Simulation summary

Compound & Symmetry & Theory & Energy of formation [eV/atom] \\
\hline
CsAlAsBr7 & P3m1 & r2SCAN+rVV10 & -1.13 \\
Mn5O8 & R-3 & r2SCAN+U & -1.95 \\